DFT results

The (11-20) facet of AgCu (space group R-3m, No. 166) (d_slab = 5.5 Å) was studied in DFT-r2SCAN, where its surface energy σ equals 1.20 J/m^2.
Cs2Ni2PdSe4 (space group C2/m, No. 12) was studied in DFT-HSE06, where its calculated electronic band gap equals 1.84 eV.
Ba substituting for K in RbKCl2 (space group P4/mmm) (1 in 8) was studied in AM05, where its calculated largest eigenvalue gap in the neighborhood of the Fermi level equals 4.836 eV and its calculated occupied-unoccupied gap equals 0.000 eV.
In the lab, bulk ZnTe (cubic, F-43m) shows a band gap of 2.26 eV (300 K). Within PW91, the (110) surface of ZnTe (space group F-43m) (10.7 Å film) is found to have a calculated lowest direct band-gap energy E_dir of 1.772 eV.
Within SCAN, a neutral As vacancy defect (Vac(As)) in ordered AlP0.75As0.25 (space group Amm2, No. 38) (32-atom simulation cell, -1% equibiaxial strain parallel to (001)) is found to have a calculated largest eigenvalue gap in the neighborhood of the Fermi level of 0.837 eV and a calculated occupied-unoccupied gap of 0.293 eV.
A 2D form of Pt3Se4Te2 (space group P3m1, No. 156) (1 layer thick) was studied in DFT (LDA), where its mean density of states in a window of roughly ±0.2 eV centred on E_F equals 0.278 states/eV per atom.
The (001) facet of ordered Zr0.5Ti0.5O2 (space group P2/c, No. 13) (d_slab = 10.2 Å) was studied in DFT-PBEsol, where its ionization potential equals 6.15 eV.
B substituting for Si in Zn2SiO4 (space group I-42d) (1 in 4) was studied in DFT-PBE, where its net spin magnetic moment per cell equals 1 Bohr magnetons and its largest atomic spin magnetic moment equals 0.154 Bohr magnetons.
A substitutional Ga impurity at the Ni site (Ga(Ni)) in ZnNi3O4 (space group R-3m, No. 166) (1 out of 12) was studied in DFT-PBE (remark: doubtful: the moment doesn't fit the electron count, so bands are partly filled on this k-mesh), where its net spin magnetic moment per cell equals 1.474 Bohr magnetons and its largest atomic spin magnetic moment equals 1.318 Bohr magnetons.
A substitutional N impurity at the O site (N(O)) (site 2 of 2) in ZnFe2HfO6 (space group R3, No. 146) (1 out of 24) was studied in r2SCAN+rVV10, where its calculated largest eigenvalue gap in the neighborhood of the Fermi level equals 0.854 eV and its calculated occupied-unoccupied gap equals 0.854 eV.
A substitutional Cl impurity at the O site (Cl(O)) in CsAgO (space group I4/mmm, No. 139) (1 out of 12) was studied in DFT-PBEsol (remark: doubtful), where its substitution energy equals 1.39 eV.
The (100) facet of ScYO3 (space group C2/m, No. 12) (d_slab = 11.6 Å) was studied in DFT-PBEsol, where its mean nearest-neighbour (NN) spacing equals 2.113 angstrom, its slab thickness between the outermost nuclei equals 10.10 angstrom and its shortest interatomic distance equals 1.981 angstrom.